Computed values

- AlCo3GaSr (#194): vdW-DF (remark: doubtful: it includes the strain energy of another functional's geometry) alloy formation enthalpy from the P6/mmm parent compounds SrCo3Ga2 and SrCo3Al2 1.222 meV atom⁻¹